Compound, Space group, Method, ρ_calc [g/cm³], Decomposition energy ΔE_d (compound minus competing phases) [meV per atom], Cohesive energy per atom [eV per atom]
rhombohedral Ba2ZnTeO6, "R-3m, #166", r2SCAN+rVV10, 6.72, 8, 4.86